Crystal & Space group & Functional & DOS within ~0.4 eV of E_F [states/eV per atom] \\
\hline
Al4N2PSb & Amm2 & r2SCAN meta-GGA & 0.171 \\
1T-Te₂Ti & P3̄m1, no. 164 & r2SCAN meta-GGA & 0.456 \\